Simulation summary

Crystal & Symmetry & Case & Method & Remark & Result \\
\hline
Σ = 33 (441) STGB (misorientation axis [1-10]) in bcc molybdenum & - & - & PBEsol & the same calculation in r2SCAN missed its lab check & grain boundary energy 1.948 J/m² \\
bare Co(0001) & - & reaction Hf(NMe2)4 → C8H23HfN4* + H* (by C-H scission; Hf(NMe2)4 = tetrakis(dimethylamido)hafnium) at a full inhibitor layer of acetic acid (bound by AcOH → C2H3O2* + ½ H2; 6.8 per nm²), less one molecule per cell,, 1.47 nm² cell & r²SCAN+rVV10 & an unconfirmed saddle & reacting C-H distance at the transition state 1.86 Å; reacting H-Co distance at the transition state 1.79 Å; reacting C-Co distance at the transition state 2.87 Å \\
HZO (HfZrO₄) & No. 7 & Mg atom occupying a Hf lattice site next to a N atom occupying an O lattice site, polar orthorhombic phase, Hf and Zr in alternate (001) planes, charge -1, on the O site with 2 Hf at 2.04 to 2.14 Å and 1 Zr at 2.17 Å, atom: Mg with 6 O at 1.97 to 2.45 Å and 1 N at 2.27 Å, part of the defect & r²SCAN & - & Bader charge of Mg (ground state) 1.69 e \\
benzotriazole adsorbed on amorphous SiO2 with 4.1 F per nm² & - & coverage 0.69 per nm², intact & ωB97M-V//r²SCAN+rVV10 & not checked against measurements; one small patch, and a learned potential made the glass; the surface is metastable, as it has a lower form & adsorption energy (negative if bound) -0.89 eV \\
dissociation of gas-phase BH⁺ into B⁺ and H & - & - & ωB97M-V//ωB97X-D3(BJ) & not checked against measurements & dissociation energy at 0 K 2.05 eV \\
dissociative electron capture by gaseous C₃H₆ to give CH₃CCH₂⁻ and atomic hydrogen & - & parent molecule: propene & r²SCAN-D4//ωB97X-D3(BJ) & not checked against measurements & thermochemical threshold energy at 0 K 3.88 eV \\
IGZO (InGaZnO₄) & No. 10 & Si atom occupying a Ga lattice site next to a Si atom occupying a Ga lattice site, Ga and Zn ordered in rows, charge +2, Ci but nearly C2h symmetry, local vibrational mode: the 2nd highest of 8 & HSE06 at r²SCAN's lattice & its lab check passed, but had no case like this & harmonic wavenumber 928 cm-1 \\
H-terminated Si₀.₅Ge₀.₅(100)-(2×1) (one H per dimer atom) & - & surface Ge atom (bonded to H and 2 Ge, and to Hf of the adsorbate; 0.2 Å above the adsorbate-free surface's top heavy atom) beside reacted Hf(OMe)4 (inserted into a surface Ge-Si bond), coverage 0.82 per nm² & r²SCAN+rVV10 & one random arrangement of the alloy; other products may be lower & bond length Ge-H 1.56 Å; bond length Ge-Ge 2.44 Å; bond length Ge-Hf (to the adsorbate) 2.79 Å \\
Si(100)-(2×1), with one NH2 and one H on each dimer, and every NH2 on the same side of the row & - & band of the Si-N stretch of NH2 bonded to Si (mixed with the motion of the slab's own bonds; 3 modes per cell) at the reacting site before the step N-H* + MoO2Cl2 → N-MoO2Cl* + HCl, 1.2 nm² cell & rev-vdW-DF2 & not checked against measurements & infrared intensity (per cell, field normal to the surface) 27 km/mol \\
amorphous HfO₂ surface bearing 6.7 OH groups per nm² & - & reaction O-H* + HfCl4 → O-HfCl3* + HCl (first ligand exchange), 1.19 nm² cell & RPBE//r²SCAN+rVV10 & r2SCAN+rVV10 missed its lab check on barriers; one patch of a glass that a learned potential made & activation barrier (from the adsorbed state) 0.94 eV; transition-state energy (relative to the separated reactants) -0.01 eV; reverse barrier (from the adsorbed products) 0.29 eV; overall barrier (largest rise from any state to a later one, desorption included) 0.94 eV \\
aqueous [MoO2(C6H4NO2)(OH)(H2O)] & - & distorted octahedral, singlet, ligand bound by 1 carboxyl O and 1 ring N; ligand, in any protonation state: picolinate & B3LYP-D4/C-PCM with no outer waters & - & O-H bond length of the most positive H 0.971 Å; zero-point energy 362.5 kJ/mol; coordination number of Mo 6 \\
co-substituted Mg_Al–O_N pair at the 180° (10-10) DW in wurtzite-phase AlN & - & the zigzag inversion boundary IDB*, charge 0, defect at (0.333, 0.667, 0) and (-0.333, 0.333, 0) of the non-polar parent's cell, one defect per 93 Å² of wall & r²SCAN+rVV10 & not checked against measurements & binding energy to the wall (positive if they attract) 0.208 eV; size of its energy difference between the two domains 0.000 eV \\
hexagonal lanthana & - & Si atom occupying a La lattice site, charge -1, atom: O with 1 Si at 1.73 Å and 3 La at 2.51 to 2.75 Å, 1.7 Å from the defect & HSE06 ΔSCF on r²SCAN geometries & such values missed their lab check & core-level O 1s binding-energy shift (relative to the same site in the perfect crystal) 0.58 eV; core-level O 1s binding-energy shift (relative to the mean over O's sites in the perfect crystal) 0.71 eV \\
bixbyite indium(III) oxide & No. 206 & Fe atom occupying an In lattice site, charge 0, spin 5/2, on the In site with 6 O at a mean 2.19 Å, about C2 symmetry, nucleus: O with 1 Fe at 2.02 Å and 3 In at 2.21 to 2.24 Å, 2.02 Å from the atom with the most spin, mean of 2 alike & DD-PBE0 on HSE06 geometries & - & isotropic ¹⁷O hyperfine coupling a -11.5 MHz; axial ¹⁷O hyperfine coupling b (A∥ = a + 2b) -2.55 MHz; quadrupole coupling eQVzz/h of ¹⁷O 1.66 MHz; net spin on the atom (in its Voronoi cell) 0.119 electrons \\
an interstitial N2 molecule in amorphous In-Zn oxide (In:Zn = 1:1) & - & charge 0, as an N2 molecule, with N bonded to no metal, and N bonded to no metal & r²SCAN & a learned potential made the glass & N-N bond length 1.098 Å; highest harmonic wavenumber of the defect's atoms, with the host held 2343 cm-1; mean Bader charge of that N -0.06 e \\
thermal ALD of TaN on N-terminated ε-TaN(10-11) from TaF5, then NH3, then H2 & - & doses: 10 Pa for 2 s then 100 Pa for 10 s then 100 Pa for 10 s, with 5 s purges & a mean-field microkinetic model on RPBE//rev-vdW-DF2 (worse than guessing on published processes) & this model missed its lab check; the model lacks some of a nitride's states, so a lack of growth may be false; no growth of TaN; that may be false, as this functional puts deposition too far uphill; not yet steady & net N growth per cycle (200 °C) 0.040 atoms/nm²; net Ta growth per cycle (200 °C) 0.024 atoms/nm² \\
Cu₂O(100) with 5.6×10¹⁴ cm⁻² bridging OH (copper native oxide model) & - & full inhibitor layer of ethanol (bound by EtOH + OH* → C2H5O* + H2O), 1.43 nm² cell, 5.6 molecules per nm² & r²SCAN+rVV10 & - & mean length of the O-Cu bonds to the surface 1.85 Å; mean Bader charge of a molecule's largest adsorbed fragment -0.61 e; change in the cell's dipole moment from the uninhibited surface (positive if its positive end points outward) 0.39 e Å \\
wurtzite zinc(II) oxide & No. 186 & As atom occupying a Zn lattice site, charge +2, spin 1/2, about C3v symmetry, nucleus: Zn with 4 O at 1.96 to 1.99 Å, 5.63 Å from the atom with the most spin, mean of 3 alike & r²SCAN on HSE06 geometries & this charge is never the stable one; the sign means little, as η is near 1 & quadrupole coupling eQVzz/h of ⁶⁷Zn -4.14 MHz \\
polar orthorhombic (Pca21) ZrO2 with uncompensated vacancies on 6.25% of the O sites & - & stress-free, Zr32O60 cell, uniform polarization reversal through the tetragonal structure & PBEsol & the same calculation in r2SCAN+rVV10 missed its lab check; probably an upper bound; real films switch at far lower fields & intrinsic coercive field from the path's steepest slope (forward) 11.6 MV/cm; intrinsic coercive field from the path's steepest slope (backward) 11.7 MV/cm \\
a-In-Zn-O (cation ratio In:Zn = 1:3) & - & O atom (neighbours Zn at 1.95 Å (which has 4 O), Zn at 2.01 Å (4 O), Zn at 2.01 Å (3 O), In at 2.08 Å (5 O); 2.77 Å from the defect) at an O vacancy (charge 0; the missing O was bonded to 1 In and 3 Zn; nearest metals Zn at 1.6 Å, Zn at 1.8 Å, In at 1.9 Å, Zn at 3.1 Å and Zn at 3.2 Å) & LAK ΔSCF on r²SCAN geometries & not checked against measurements; a learned potential made the glass; it may ionize in a larger cell & core-level O 1s binding-energy shift (relative to its element's mean in the defect-free film) 0.00 eV \\
gas-phase abstraction Ir(EtCp)(cod) + OH → Ir(cyclo[C(CH2CH2)CHCHCHCH])(cod) + H2O & - & cod: 1,5-cyclooctadiene & r²SCAN-D4//ωB97X-D3(BJ) & the same calculation in ωB97M-V missed its lab check on transition metals' reaction enthalpies & reaction enthalpy at 298 K -76.0 kJ/mol \\
nitrogen vacancy near the Al₂O₃/GaN(0001) interface & - & 1.5 Å into the GaN from interface 1, the Ga face, (0001), of GaN against Al2O3 & TASK & one site in one model; the defect moves or rebonds away from this site; includes a wider rearrangement of the stack; the same calculation in HSE06 missed its lab check & transition level above valence band of GaN (+3/+1) 0.99 eV; transition level above valence band of GaN (+1/-1) 2.84 eV \\
reaction cyclo[C(CH3)(NCH3)N(CH3)Si]* → SiN(C(CH3)(NCH3))(CH3)* on Ru(10-11) & - & - & harmonic transition-state theory on RPBE//rev-vdW-DF2 & DFT didn't follow the whole path & log10 of the backward rate constant in s⁻¹ (300 °C) 6.2 \\
isolated Li atom on suspended defect-free single-layer 2H-MoS₂, strained 2% biaxially in tension & - & where it lands & r²SCAN+rVV10 & the spin state depends on the k-mesh & Hirshfeld moment of Li 0.00 μB; net spin moment 1 μB \\